the reaction CHCOH* → CCOH* + H* on Ru(0001); harmonic transition-state theory on optB88-vdW//rev-vdW-DF2 (remark: the same calculation in rev-vdW-DF2 missed its lab check on barriers); log10 of the forward rate constant in s⁻¹ at 200 °C 5.9; log10 of the forward rate constant in s⁻¹ at 300 °C 7.2; log10 of the forward rate constant in s⁻¹ at 400 °C 8.1; log10 of the site-normalized backward rate constant in s⁻¹ at unit coverages, 300 °C 7.0; log10 of the reaction probability per incident gas molecule at 300 °C 0.0
the reaction SiCl* → Cl* + Si* on Si-terminated NbSi2(10-12); harmonic transition-state theory on optB88-vdW//rev-vdW-DF2 (remark: the same calculation in rev-vdW-DF2 missed its lab check on barriers); log10 of the forward rate constant in s⁻¹ at 200 °C 5.1; log10 of the forward rate constant in s⁻¹ at 300 °C 6.4; log10 of the forward rate constant in s⁻¹ at 400 °C 7.3; log10 of the site-normalized backward rate constant in s⁻¹ at unit coverages, 300 °C 5.4